DFT results

Formula, Case, Theory, Calculated largest gap near EF [eV], Calculated energy separation between the highest filled and lowest empty states [eV]
monocalcium silicate-walstromite, "indium incorporated on the calcium sublattice (site 3 of 3), 1 in 6", DFT-r2SCAN, 2.490, 0.694